We ran DFT-r2SCAN on C₈H₈I₄ (space group P2₁/c, #14) ([010] axis strained uniaxially by +1%) and found that its effective mass of electrons is 1.77 mₑ.
When Pb5SnZnS7 (space group R3m) is calculated with DFT-r2SCAN, the effective mass of electrons is 0.29 mₑ.
When C12H16Cl4N2O6Pt (space group P-1) (at 8 GPa) is calculated with optB88-vdW, the effective mass of electrons is 1.27 mₑ.
When hexachlorobenzene (C₆Cl₆) (-0.5% (100) biaxial strain) is calculated with r²SCAN+D3(BJ), the effective mass of electrons is 0.82 mₑ.
When CaZrO3 (space group R-3c) is calculated with DFT (LDA), the effective mass of electrons is 0.68 mₑ.
When PbHg₂ZnSe₄ (space group R3m, #160) is calculated with DFT-r2SCAN, the effective mass of electrons is 0.10 mₑ.
We ran HLE16 on CaZn2S3 (space group C2/m) (remark: doubtful) and found that its effective mass of electrons is 0.59 mₑ.
We ran DFT (LDA) on TeAsI (space group P2₁/m, #11) and found that its effective mass of electrons is 0.22 mₑ.
When C₅H₅FAtN (space group P2₁/m, #11) is calculated with HSE06+D3 (remark: doubtful), the effective mass of electrons is 2.17 mₑ.
When GaAl₄P₂As₃ (space group R3m, #160) is calculated with TPSS, the effective mass of electrons is 0.33 mₑ.
When NaLiMgZrSe4 (space group P2/m) is calculated with SCAN, the effective mass of electrons is 0.49 mₑ.
We ran r²SCAN+D3(BJ) on C₇H₈N₄Te (space group P2₁, #4) (-3% (010) biaxial strain) (remark: doubtful) and found that its effective mass of electrons is 3.92 mₑ.
When KVN₂ (space group Fd3̄m, #227) is calculated with DFT-r2SCAN, the effective mass of electrons is 0.25 mₑ.
We ran SCAN on K2SnH5F (space group I4mm) and found that its effective mass of electrons is 0.49 mₑ.
When Zn₂Sc₃AlO₈ (space group R3̄m, #166) (in the unit cell of Zn₂Ga₃AlO₈) is calculated with DFT (LDA), the effective mass of electrons is 0.51 mₑ.
When LiZnCdGaSe4 (space group I-4) (+0.75% biaxial strain in the (110) plane) is calculated with GLLB-SC, the effective mass of electrons is 0.17 mₑ.